Simulation summary

| crystal | symmetry | case | theory | remark | cell volume per atom [Å3/atom] |
|---|---|---|---|---|---|
| Co5Ge | P-3m1 | - | MACE-MPA-0 (machine-learned potential) | - | 11.4 |
| Au6Cd | R-3 | P = 5 GPa | GGA-PBEsol | - | 17.1 |
| Cr3Au5 | Cmmm | P = 6 GPa | PET-OMat-S (machine-learned potential) | not the ground state | 16.4 |
| pyrochlore Lu2V2O7 | - | collinear AFM, moments changing sign from one (001) plane to the next | r²SCAN | - | 11.1 |
| Y2Ru3Cu | R-3m | +2.4% equibiaxial strain in (0001) | r²SCAN | - | 17.8 |
| Zn3V2O8 | R-3m | -2% equibiaxial strain in (0001) | MACE-MPA-0 (machine-learned potential) | - | 11.5 |
| Sn2Cd2Se3Te | C2/m | - | r²SCAN | - | 26.4 |
| V3Te2Se2 | C2/m | collinear AFM, moments changing sign from one (010) plane to the next | TM | - | 19.8 |
| ZnGa2S4 | P-3m1 | P = 4 GPa | SevenNet-0+D3(BJ) (machine-learned potential) | - | 18.5 |
| ordered AlP0.2As0.8 | R-3m | +3.6% axial strain in the [0001] direction | PET-MAD-S 1.6 (machine-learned potential) | - | 18.2 |
| Co3Ni3Ge2Si4 | Pm | - | MACE-MPA-0 (machine-learned potential) | - | 11.9 |
| Mg2Cd2ZnS5 | P1 | P1 ordering, 55% unlike pairs | GGA-PBEsol | - | 22.7 |